titanium trisulphide in P2₁/m, Ti-site Cr, 1 in every 8 substituted by r²SCAN+rVV10 -> total spin moment per cell 2 μB, maximum atom-resolved spin moment 2.356 μB
TiClI₂ in Cmcm, neutral missing I atom, supercell size: 32 atoms by optB88-vdW (remark: doubtful: the moment doesn't fit the electron count, so bands are partly filled on this k-mesh) -> total spin moment per cell 4.5 μB, maximum atom-resolved spin moment 0.951 μB
LuVO4 in C2/c, Pt substituting for Lu, 1 in 4 by DFT (PBEsol) -> total spin moment per cell 1 μB, maximum atom-resolved spin moment 0.416 μB
Y2LuScO6 in P-6m2, Cl substituting for O (next to 3 Lu), 1 in 18 by r²SCAN+rVV10 (remark: doubtful) -> total spin moment per cell 0.458 μB, maximum atom-resolved spin moment 0.019 μB